Simulation summary

crystal; symmetry; system; functional; remark; result
elementary step cyclo[CH2CH2CH2CH2CHCH]* → cyclo[CH2CH2CH2CHCHCH]* + H* on tetragonal MoSi2(110) with mixed Mo/Si termination; -; -; r2SCAN+rVV10//rev-vdW-DF2; the same calculation in rev-vdW-DF2 missed its lab check; "transition-state energy relative to the adsorbed reactant 0.86 eV; apparent activation barrier, referenced to the gas-phase reactant -0.66 eV"
BAs; F-43m; Fe_B at the As core of the 90° Shockley partial dislocation, Burgers vector 1/6⟨112⟩, line along ⟨110⟩, glide plane (111), core structure: glide set, with the double-period reconstruction, one defect per 13.5 Å of line; HSE06 on r2SCAN geometries; "the same calculation in r2SCAN missed its lab check in Si; the core shifts or is rebuilt, so it depends on the defects' spacing; includes the potential of a charged line, which depends on the cell"; "Eb to the dislocation (Eb > 0 attractive), EF − E_VBM = 0.13 eV 1.63 eV; Eb to the dislocation (Eb > 0 attractive), EF − E_VBM = 0.89 eV 2.84 eV"
amorphous InGaZnO_x (In/Ga/Zn molar ratio 1/1/2); -; "Zn atom (neighbours O at 1.90, 1.94 and 2.05 Å; H at 1.68 Å; nearest metal Zn at 2.74 Å; 1.68 Å from the defect) at an O vacancy holding two H (charge +2; as one H on metal and a hydroxyl; the missing O was bonded to 1 In, 1 Ga and 2 Zn; nearest metals Zn at 2.0 Å, Zn at 2.0 Å, In at 2.2 Å, Ga at 2.4 Å and Zn at 3.4 Å)"; LAK on r2SCAN geometries; "such values missed their lab check; a learned potential made the glass"; "C_Q(⁶⁷Zn) 20.1 MHz; asymmetry ηQ of the quadrupole coupling tensor 0.49"
rhombohedral BaTiO3; -; Pb incorporated on the Ti sublattice; r2SCAN with HSE06 band edges; -; "E_ZPL (hole capture, initial charge -2) 2.73 eV; E_rel (h⁺ capture at q = -2) 0.73 eV; ⟨ħω⟩ (h⁺ capture, initial q = -2) 85 meV; lower bound to the Huang-Rhys S factor for hole capture at a centre in charge state -2 8.6; classical activation energy for non-radiative capture of a hole by the defect with charge -2 1.36 eV; FWHM at room temperature of the luminescence from hole capture by a centre of charge -2 0.61 eV"
4H-SiC; P6_3mc; P–F defect pair (P_C–F_C), 4H polytype, charge +1, spin 1/2, on the quasi-cubic site of C and the quasi-cubic site of C, about C1 symmetry, nucleus: P with 4 Si at 2.16 to 2.24 Å, part of the defect, 3.54 Å from the atom with the most spin; HSE06; -; "spin density integrated over the atom's Voronoi cell 0.020 electrons; atomic s spin population ρs (PAW sphere) 0.003 electrons; p-orbital spin population in the atom's PAW sphere 0.009 electrons; Nd↑ − Nd↓ in the atom's PAW sphere 0.001 electrons"
interstitial H near the Si2N2O/Si(001) interface; -; site in a-Si2N2O at 4.5 Å from interface no. 2, coordinated by 1 N in the +1 state and by 1 N in the -1 state; r2SCAN; "one site in one model; its rebonding leaves an atom further out short of a bond; the H stays a proton, with its electrons on the stack's own atoms; its depth differs with its charge; the same calculation in HSE06 missed its lab check"; effective Hubbard correlation energy U of the defect at charge 0 -4.44 eV
alpha-quartz SiO2; P3_221; vacancy–Sn defect pair (V_Si–Sn_Si), overall spin moment 0 μB when the defect charge is -2, 1 μB when it is -3; r2SCAN; "the same atoms are lower as another defect; a lower electronic state was found; it has rearranged away from the named sites; one charge is never the lowest (negative U); an unsure charge correction; such energies were too low in their lab check"; "vertical defect-to-conduction-band transition energy, initial charge -3 4.70 eV; vertical optical emission energy, defect to valence band, charge -3 before capture 1.91 eV"
reaction Ti(N(CH3)2)2Cl2* → Ti(CH3NCH2)(N(CH3)2)Cl2* + H* on Al-terminated γ-TiAl(110) precovered with 7.3 Cl per nm²; -; in-plane cell area 1.37 nm²; harmonic transition-state theory on RPBE//rev-vdW-DF2; "the layer has a lower arrangement that the search missed; the barrier may be too high, as the path starts above the reactants' lowest state; the surface itself rearranges; counts from the reactant's rearranged layer; the top may be too high, as its layer is in a higher form than the reactant's; the search may have missed a lower arrangement of the layer; may include a further rebuilding of the surface; the layer is metastable; the barrier may be too low, as DFT didn't follow the whole path; any barrier to entering the layer is left out; may be too fast, as any rise to the separated fragments isn't counted"; base-10 logarithm of the reaction probability per incident gas molecule at 300 °C, if not blocked by the layer -33.8
Si(100)-(2×1) passivated with one H per dimer atom (two per dimer); -; etch step I(g) → I (on its neighbour Si), with the surface's Si-Si (the named bond) parted, and Si-H formed (the first reaction of I• near the Si-Si dimer bond of (*Si)2(*SiH)SiI), surface area of 1.18 nm² per cell; r2SCAN+rVV10; without the halogen atom's spin-orbit coupling; ZPE(product) − ZPE(separated reactants) -0.07 eV
m-HfO2; -; Nb–La defect pair (Nb_Hf–La_Hf), most favourable atomic arrangement for each defect charge; HSE06; "the supercell may bias an open shell's anisotropy; not checked against measurements"; "slope of defect formation energy vs. (001) biaxial tensile strain, charge state -1, Fermi level at VBM -259 meV/%; first derivative of the defect formation energy with respect to tensile strain, [100] uniaxial stress, q = -1, Fermi level pinned at the top of the valence band -114 meV/%"
ordered Ga0.75Al0.25P; P-43m; Nb incorporated on the Ga sublattice, ordered alloy; r2SCAN with HSE06 band edges; -; "E_ZPL (electron capture, initial charge +1) 1.54 eV; reorganization energy for electron capture by the q = +1 defect 0.12 eV; emission linewidth at room temperature for electron capture by the +1 charge state 0.18 eV"
RuTi; Pm-3m; In incorporated on the Ti sublattice; r2SCAN; -; "Bader charge on In 0.34 e; magnetic moment on the In atom 0 μ_B; Ω_rel 4.0 Å3; d_min(In-Ru) 2.72 Å; d_min(In-Ti) 3.05 Å"
the reaction Mo(N(CH3)2)4* + H* → Mo(N(CH3)2)3* + HN(CH3)2* on Si-terminated Mo5Si3(110); -; -; optB88-vdW//rev-vdW-DF2; this method puts whole depositions too far uphill; ΔrE for separately adsorbed species -0.63 eV
Ge(100)-(2×1) with one OH and one H per dimer, all OH on the same side of the dimer row; -; reaction O-H* + SiH(NMe2)3 → O-SiH(NMe2)2* + HNMe2 (first ligand exchange), A = 1.28 nm² per surface cell; r2SCAN+rVV10; -; "d(H–N) at the TS (bond formed) 1.05 Å; d(Si–O) at the TS (bond formed) 2.47 Å; TS bond length of the O–H bond that is cleaved 1.64 Å; TS bond length of the Si–N bond that is cleaved 1.88 Å; lower limit of the transition-state imaginary frequency 100 1/cm"
ordered Hf0.5Zr0.5O2; Pc; H–Al defect pair (H_i–Al_Zr), overall spin moment 1 μB when the defect charge is +1, 0 μB when it is 0; DD-r2SCAN; "the same atoms are lower as another defect; from an extrapolated curve; such values missed their lab check"; "energy released on relaxing charge state +1 from the equilibrium geometry of charge state 0 to its own 1.29 eV; Huang–Rhys factor on the q = +1 potential energy surface, starting from the q = 0 structure 36"
ZrSiO4; I41/amd; Sr on Zr's site; DD-RSH-CAM; a charge may not be stable; emission linewidth at room temperature for electron capture by the -1 charge state 0.85 eV